Calculated properties

[HSE06 on r²SCAN+rVV10 geometries] polar orthorhombic (Pca21) ZrO2 with Al on 6.25% of the cation sites and Ta on 6.25% of the cation sites, clamped to the polar phase's (001) plane at 0% biaxial strain, in its own lowest orientation, one quasi-random Zr28Al2Ta2O64 cell (remark: not checked against measurements): highest occupied state relative to that of the polar Pca2_1 film (anion alignment) = 0.00 eV, ΔE_CBM vs polar Pca21 film (anion alignment) = 0.00 eV
[HSE06 on r²SCAN+rVV10 geometries] monoclinic (P21/c) Hf0.5Zr0.5O2 with uncompensated vacancies on 1.56% of the O sites, clamped to the polar phase's (001) plane at +2% biaxial strain, in its own lowest orientation, one quasi-random Hf16Zr16O63 cell (remark: not checked against measurements): highest occupied state relative to that of the polar Pca2_1 film (anion alignment) = -0.09 eV, ΔE_CBM vs polar Pca21 film (anion alignment) = 0.01 eV
[HSE06 on r²SCAN+rVV10 geometries] tetragonal (P42/nmc) ZrO2 with N on 3.12% of the anion sites and compensating vacancies on 1.56% of the O sites, clamped to the polar phase's (001) plane at 0% biaxial strain, in its own lowest orientation, Zr32O61N2 cell (remark: not checked against measurements): highest occupied state relative to that of the polar Pca2_1 film (anion alignment) = 0.22 eV, ΔE_CBM vs polar Pca21 film (anion alignment) = 0.49 eV
[HSE06 on r²SCAN+rVV10 geometries] ZrO2 in the polar orthorhombic phase (space group Pca2_1, No. 29) with uncompensated V_O on 1.56% of O sites, in its most stable orientation for a coherent match to the (111) plane of the polar polymorph under -2% biaxial strain, Zr32O63 supercell (remark: not checked against measurements): highest occupied state relative to that of the polar Pca2_1 film (anion alignment) = 0.01 eV, ΔE_CBM vs polar Pca21 film (anion alignment) = 0.00 eV
[HSE06 on r²SCAN+rVV10 geometries] tetragonal (P42/nmc) phase of Hf0.5Zr0.5O2 doped with Lu on 6.25% of cation sites, with 1.56% of the O sites vacant for charge compensation, coherent with the (111) plane of the polar phase at 0% biaxial strain, in its own most stable orientation, one SQS supercell (Hf15Zr15Lu2O63) (remark: not checked against measurements): highest occupied state relative to that of the polar Pca2_1 film (anion alignment) = -0.08 eV, ΔE_CBM vs polar Pca21 film (anion alignment) = 0.73 eV
[HSE06 on r²SCAN+rVV10 geometries] polar orthorhombic (Pca21) Hf0.5Zr0.5O2 with Gd on 12.5% of the cation sites and compensating vacancies on 3.12% of the O sites, clamped to the polar phase's (001) plane at 0% biaxial strain, in its own lowest orientation, one quasi-random Hf14Zr14Gd4O62 cell (remark: not checked against measurements; 4f levels left out): highest occupied state relative to that of the polar Pca2_1 film (anion alignment) = 0.00 eV, ΔE_CBM vs polar Pca21 film (anion alignment) = 0.00 eV
[HSE06 on r²SCAN+rVV10 geometries] Y,Nb co-doped antipolar orthorhombic Pbca HfO2 with 6.25% Y and 6.25% Nb on the cation sites, coherent with the (001) plane of the polar phase at +2% biaxial strain, in its own most stable orientation, one SQS supercell (Hf28Y2Nb2O64) (remark: not checked against measurements): highest occupied state relative to that of the polar Pca2_1 film (anion alignment) = -0.05 eV, ΔE_CBM vs polar Pca21 film (anion alignment) = -0.14 eV